| formula | space group | system | method | remark | result |
|---|---|---|---|---|---|
| BiSbTe<sub>3</sub> | R3m | electrons in the conduction band | r2SCAN + SOC | The undoped crystal's own electrons and holes change the coefficient by 10 μV/K or more up to 10¹⁹ per cm³ at 300 K, up to 10¹⁹ at 600 K and up to 10²⁰ at 900 K, and the second set's often at heavier doping and lower temperature too. Those values, of which some even have their sign reversed, hang on the gap, and on giving electrons and holes the same relaxation time. r2SCAN usually makes a gap too narrow. HSE06 gives these bands a gap of 0.07 eV | S (300 K, doping 1e+18 cm⁻³) -21 μV K⁻¹; S (300 K, doping 1e+19 cm⁻³) -166 μV K⁻¹; S (300 K, doping 1e+20 cm⁻³) -55 μV K⁻¹ |
| CoIrAsO<sub>6</sub> | P-31c | at 300 K | r2SCAN+U | - | wavenumber below which vibrational modes carry 50% of the heat current 68 cm^-1; wavenumber below which vibrational modes carry 90% of the heat current 159 cm^-1 |
| AgC5O3NH4S | C2 | electrons | HSE06 + SOC | - | S (900 K, doping 1e+18 cm⁻³) -796 μV K⁻¹; S (900 K, doping 1e+19 cm⁻³) -598 μV K⁻¹; S (900 K, doping 1e+20 cm⁻³) -399 μV K⁻¹; S (900 K, doping 1e+21 cm⁻³) -198 μV K⁻¹ |
| Na3BiMg2O6 | C2/m | - | r²SCAN | - | average vibrational frequency of the sodium atoms 219 cm^-1; average vibrational frequency of the bismuth atoms 164 cm^-1; average vibrational frequency of the magnesium atoms 316 cm^-1; average vibrational frequency of the oxygen atoms 407 cm^-1 |
| Ca2MnGaS5 | Cmc21 | at 600 K | r²SCAN | - | lattice thermal conductivity 1.3 W m⁻¹ K⁻¹; lattice thermal conductivity κ<sub>l</sub> in the absence of isotopic disorder 1.3 W m⁻¹ K⁻¹; κ<sub>lat</sub> (grain size 100 nm) 1.2 W m⁻¹ K⁻¹; phonon thermal diffusivity D<sub>ph</sub> 0.69 mm²/s; isochoric heat capacity per unit volume 1.94 MJ/(m³ K); anharmonic linewidth/frequency (heat-capacity-weighted, %) 4.7 |
| tetragonal spinel zinc germanate | - | at 600 K | r²SCAN | - | κ<sub>lat</sub> (a axis) 5.1 W m⁻¹ K⁻¹; LTC along the b-axis 5.1 W m⁻¹ K⁻¹; phonon thermal conductivity parallel to c 5.8 W m⁻¹ K⁻¹ |
| α-Hg2MoO4 | C2/c | at 300 K | r2SCAN+rVV10 | - | cubic anharmonic force as a percentage of the harmonic force at classical thermal displacements 16; four-phonon percentage of the total scattering rate of heat-carrying phonons 18; coherences' conductivity κ<sub>C</sub> as a percentage of total lattice thermal conductivity 8 |
| InIrSe<sub>3</sub> | R-3 | - | r2SCAN + SOC | The undoped crystal's own electrons and holes change the coefficient by 10 μV/K or more up to 10¹⁸ per cm³ at 300 K, up to 10²⁰ at 600 K and up to 10²⁰ at 900 K, and the second set's often at heavier doping and lower temperature too. Those values, of which some even have their sign reversed, hang on the gap, and on giving electrons and holes the same relaxation time. r2SCAN usually makes a gap too narrow. HSE06 gives these bands a gap of 0.73 eV | intrinsic σ/τ along the a axis at room temperature 0.012 ×10¹⁸ per Ω m s; intrinsic σ/τ along the a axis at 600 K 0.48 ×10¹⁸ per Ω m s; intrinsic σ/τ along the a axis at 900 K 1.5 ×10¹⁸ per Ω m s; undoped electrical conductivity over relaxation time along the c axis at room temperature 0.010 ×10¹⁸ per Ω m s; undoped electrical conductivity over relaxation time along the c axis at 600 K 0.47 ×10¹⁸ per Ω m s; undoped electrical conductivity over relaxation time along the c axis at 900 K 1.9 ×10¹⁸ per Ω m s |
| WMoO<sub>6</sub> | R3m | electrons in the conduction band | r2SCAN + SOC | - | S (300 K, doping 1e+18 cm⁻³) -614 μV K⁻¹; S (300 K, doping 1e+19 cm⁻³) -416 μV K⁻¹; S (300 K, doping 1e+20 cm⁻³) -218 μV K⁻¹; S (300 K, doping 1e+21 cm⁻³) -72 μV K⁻¹ |
| Sr2ZnP2 | Cmc21 | electrons | HSE06 + SOC | - | S (300 K, doping 1e+18 cm⁻³) -426 μV K⁻¹; S (300 K, doping 1e+19 cm⁻³) -236 μV K⁻¹; S (300 K, doping 1e+20 cm⁻³) -87 μV K⁻¹; S (300 K, doping 1e+21 cm⁻³) -36 μV K⁻¹ |
| AuSiAs | C2 | holes in the valence band | r2SCAN + SOC | The undoped crystal's own electrons and holes change the coefficient by 10 μV/K or more up to 10¹⁸ per cm³ at 600 K and up to 10¹⁹ at 900 K, and the second set's often at heavier doping and lower temperature too. Those values hang on the gap, and on giving electrons and holes the same relaxation time. r2SCAN usually makes a gap too narrow. HSE06 gives these bands a gap of 0.78 eV | S (300 K, doping 1e+18 cm⁻³) 456 μV K⁻¹; S (300 K, doping 1e+19 cm⁻³) 269 μV K⁻¹; S (300 K, doping 1e+20 cm⁻³) 130 μV K⁻¹; S (300 K, doping 1e+21 cm⁻³) 47 μV K⁻¹ |
| TiMnCoGe | F-43m | - | r²SCAN | without LO-TO splitting | maximum zone-center phonon frequency (no LO-TO splitting) 298 cm^-1 |
| Zr<sub>2</sub>Fe<sub>3</sub>Ge | P6<sub>3</sub>/mmc | - | GGA-PBEsol | - | resistivity ρ<sub>a</sub> at room temperature 40 μΩ·cm; ρ (I ∥ c) at room temperature 24 μΩ·cm |
| YCrO4F | C2/m | electrons | HSE06 + SOC | - | S (600 K, doping 1e+18 cm⁻³) -673 μV K⁻¹; S (600 K, doping 1e+19 cm⁻³) -475 μV K⁻¹; S (600 K, doping 1e+20 cm⁻³) -281 μV K⁻¹; S (600 K, doping 1e+21 cm⁻³) -117 μV K⁻¹ |
| MgFe<sub>2</sub>SnO<sub>6</sub> | R3 | at 300 K | r2SCAN+U | - | cubic anharmonic force as a percentage of the harmonic force at classical thermal displacements 14; four-phonon percentage of the total scattering rate of heat-carrying phonons 3; coherences' conductivity κ<sub>C</sub> as a percentage of total lattice thermal conductivity 3 |
| K<sub>2</sub>Mn<sub>3</sub>S<sub>4</sub> | P2/c | - | r²SCAN | - | per-axis rms displacement of K atoms from equilibrium at 298 K 0.169 Å; per-axis rms displacement of Mn atoms from equilibrium at 298 K 0.116 Å; per-axis rms displacement of S atoms from equilibrium at 298 K 0.119 Å |